crystal	symmetry	theory	remark	result
NaTe	P6_3/mmc, hexagonal	TASK	-	DOS near E_F (about ±0.4 eV) 0.410 states/eV per atom
CaYSbS	R3m, rhombohedral	rSCAN	doubtful: it includes the strain energy of another functional's geometry	ΔH_f -1.79 eV per atom